DFT results

ωB97M-V//ωB97X-D3(BJ) run on gaseous AsHCl2, name: dichloroarsine (remark: not checked against measurements) finished: adiabatic ionization energy = 10.02 eV, adiabatic electron affinity EA_ad = 1.72 eV, vertical detachment energy (VDE) of the anion = 3.85 eV
r2SCAN-D4//ωB97X-D3(BJ) run on gaseous NH2, name: amino radical finished: adiabatic ionization energy = 11.08 eV
r2SCAN-D4//ωB97X-D3(BJ) run on gaseous CHFCl2, name: dichlorofluoromethane finished: adiabatic ionization energy = 11.00 eV
B2GP-PLYP-D3(BJ)//ωB97X-D3(BJ) run on gaseous Se(NH2)(NEtMe), name: amido(ethylmethylamido)selenium (remark: not checked against measurements; the ion is at best metastable) finished: adiabatic ionization energy = 7.26 eV, adiabatic electron affinity EA_ad (anion fragments into a weakly bound complex) = -0.18 eV, anion VDE (anion is a weakly bound complex of fragments) = 2.05 eV
B2GP-PLYP-D3(BJ)//ωB97X-D3(BJ) run on gaseous BHMe, name: hydrido(methyl)boron finished: adiabatic ionization energy = 6.94 eV
CCSD(T)//ωB97X-D3(BJ) run on gaseous SFCl, name: chlorofluorosulfur finished: adiabatic ionization energy = 9.71 eV, adiabatic electron affinity EA_ad = 1.77 eV
B2GP-PLYP-D3(BJ)//ωB97X-D3(BJ) run on gaseous BBr2, name: boron dibromide finished: adiabatic ionization energy = 7.07 eV
ωB97M-V//ωB97X-D3(BJ) run on gaseous Ga(NHMe)2, name: bis(methylamido)gallium (remark: not checked against measurements) finished: adiabatic ionization energy = 6.32 eV
PBE0-D3(BJ)//ωB97X-D3(BJ) run on gaseous MoHF4, name: tetrafluorohydridomolybdenum (remark: not checked against measurements; lacks the spin-orbit correction) finished: IE_ad (rearranged cation structure) = 9.31 eV
ωB97M-V//ωB97X-D3(BJ) run on gaseous NbF4(PH3), name: tetrafluoro(phosphine)niobium (remark: not checked against measurements) finished: adiabatic ionization energy = 7.41 eV
ωB97M-V//ωB97X-D3(BJ) run on gaseous MgF2, name: magnesium difluoride (remark: not checked against measurements; unsure, as CCSD(T) disagrees) finished: adiabatic ionization energy = 12.63 eV
r2SCAN-D4//ωB97X-D3(BJ) run on gaseous N2O, name: nitrous oxide finished: adiabatic ionization energy = 12.76 eV